DFT results

r2SCAN+rVV10 predicts that K3Np2PuTe6 [C2/m] has a volume per atom of 36.6 Å³/atom. r2SCAN meta-GGA predicts that AgIn3Ga [Cmce] has a volume per atom of 23.1 Å³/atom.